{"formula": "wurtzite AlN with B on 8.33% of the cation sites", "case": "(0001) film at -1% biaxial strain, one quasi-random Al44B4N48 cell, single domain", "xc": "r2SCAN meta-GGA", "remark": "not checked against measurements", "elastic tensor component C11 [GPa]": 444, "elastic tensor component C12 [GPa]": 157, "elastic tensor component C13 [GPa]": 112, "elastic tensor component C33 [GPa]": 420, "elastic tensor component C44 [GPa]": 125}
{"formula": "Cu native-oxide surrogate, Cu2O(100) with 5.6 bridging OH per square nanometer", "case": "reaction O-H* + MoCl5 → O-MoCl4* + HCl at a full inhibitor layer of aniline (bound by aniline + OH* → C6H6N* + H2O; 4.2 per nm²), 1.43 nm² supercell", "xc": "HSE06-D3(BJ)//r²SCAN+rVV10", "remark": "not checked against measurements; its electronic state is in doubt; the adsorbed precursor is ionized, so this holds only at about one per cell", "E_a from the adsorbed state [eV]": 2.33}
{"formula": "aqueous speciation reaction [Sn(OH)4(H2O)2] + HF = [SnF(OH)3(H2O)2] + H2O", "xc": "LC-ωPBE-D3(BJ)/SMD//B3LYP-D4 with no outer waters", "remark": "not checked against measurements, and ωB97M-V/SMD's mean absolute error on binding constants is 8.1 log units", "log K value for the reaction at 25 °C": 8.9}
{"formula": "polar orthorhombic (Pca21) ZrO2 with Fe on 12.5% of the cation sites and compensating vacancies on 3.12% of the O sites", "case": "stress-free boundary conditions, one quasirandom Zr28Fe4O62 simulation cell, whole-cell polarization switching that swaps polar and spacer layers", "xc": "DFT (PBEsol)", "remark": "not checked against measurements", "switching barrier E_b [meV per formula unit]": 57.1, "ΔE between final and initial polarization states, E_final − E_initial, with dopants kept on their original sites [meV per formula unit]": 46.2, "c-axis spontaneous polarization, half the polarization change on switching [μC/cm²]": 43.8}
{"formula": "fluorinated bixbyite In2O3(111), with 3.4 F per nm²", "case": "ligand transfer F* + AlCl(CH3)2 → CH3* + AlFCl(CH3), which hands CH3 to a top In atom (originally bonded to 3 O and 3 F), 1.78 nm² cell", "xc": "rev-vdW-DF2//r²SCAN+rVV10", "remark": "r2SCAN+rVV10 missed its lab check on barriers; a higher saddle may lie on the way; the barrier may be largely the molecule's release from another site", "intrinsic activation energy (relative to the adsorbed reactant) [eV]": 1.60, "energy of the transition state relative to the isolated reactants [eV]": -0.37, "reverse barrier height referenced to the adsorbed products [eV]": 2.25, "overall barrier height with desorption, max(E_j − E_i) for state j after state i [eV]": 2.58}
{"formula": "Mo5Si3", "sg": "I4/mcm, tetragonal", "case": "Si_Mo, Mo 4b site", "xc": "LAK + defect scattering theory", "remark": "not checked against measurements", "direction-averaged residual resistivity per atomic percent in the dilute limit [μΩ cm per at.%]": 26.5}
{"formula": "am-InGaZnO4", "case": "Zn atom (bonded to 4 O; 3.72 Å from the defect) at an O vacancy (charge 0; the missing O was bonded to 1 In, 1 Ga and 1 Zn; nearest metals Ga at 1.7 Å, Zn at 1.8 Å, In at 2.4 Å, Zn at 3.2 Å and In at 3.4 Å)", "xc": "LAK on r²SCAN geometries", "remark": "such values missed their lab check; a learned potential made the glass", "electric quadrupole interaction constant C_Q(⁶⁷Zn) [MHz]": 17.9}
{"formula": "H-terminated Si0.5Ge0.5(100)-(2×1) with one H per dimer atom", "case": "etch step (*Si)Si(OH)3 + H2O(g) → *SiH + Si(OH)4(g) (H2O breaking the last Si-Si back bond; once the site has reacted with 2 H2O), Si center with initial d(Si–O) = 1.63, 1.64, 1.65 Å and d(Si–Si) = 2.36 Å, breaking the 2.36 Å bond, cell area 1.22 nm²", "xc": "r²SCAN+rVV10", "remark": "may include the relief of strain in an etched pit; one random arrangement of the alloy", "dipole moment change Δμ_z per cell (z pointing out of the surface, after minus before the step, any volatile product removed) [e Å]": 0.06}
{"formula": "gas-phase dissociative electron attachment e⁻ + NbO(OMe)3 → NbO(OMe)2⁻ + OCH3", "xc": "ωB97M-V//ωB97X-D3(BJ)", "remark": "not checked against measurements", "thermodynamic threshold (T = 0 K) [eV]": 3.65}
{"formula": "gaseous trimethylphosphine (PMe3)", "case": "P atom (bonded to 3 C), free gas-phase molecule", "xc": "r²SCAN on r²SCAN+rVV10 geometries", "Bader charge on P in the ground state [e]": 1.51, "P Bader charge (core-hole state, incl. hole charge) [e]": 0.44}
{"formula": "asymmetric 51.7° grain boundary (6 -8 5)/(2 0 -1) (Σ25) in fcc Rh", "xc": "RPBE", "remark": "not checked against measurements", "excess energy of the grain boundary per unit area [J/m²]": 1.37}
{"formula": "CH3OH* → CH3* + OH* on Ir(111) precovered with 13.6 F atoms/nm²", "case": "surface cell area 1.03 nm²", "xc": "RPBE//rev-vdW-DF2", "remark": "any barrier to entering the layer is left out; only an estimate, as no saddle converged", "E_a,app (from the gas-phase reactant) [eV]": 0.74}